α-cristobalite SiO2(101) with 4.9 single silanols per nm², band of the torsion of OH bonded to Si (2 modes per cell) at the reacting site after the step O-H* + MoCl5 → O-MoCl4* + HCl, 1.6 nm² cell by r²SCAN+rVV10 (remark: such values missed their lab check in r2SCAN+rVV10; the product may have lower forms; less sure, as it couples to atoms that were held) => harmonic vibrational frequency of the band's lowest mode 471 cm⁻¹, harmonic frequency ω of the band's highest-frequency mode 500 cm⁻¹